Simulation summary

Q: What does r2SCAN+rVV10 give for an adsorbed Al 3-mer on O-modified W(110) (2×1 adlayer, θ = 1/2, threefold-coordinated sites) (lowest-energy configuration found, surface reaction allowed) (remark: it reacts with the surface, and a lower structure may well be missing)?
A: The minimum Al–Al distance within the cluster is 2.61 angstrom, the minimum distance to surface O atoms is 1.69 angstrom, the overall charge state of the cluster from Bader charge analysis is 5.72 e, the Hirshfeld net spin population N↑ − N↓ of the cluster is 0.0 Bohr magnetons and the adhesion energy relative to the free cluster frozen in its supported geometry (positive = bound) is 8.90 eV.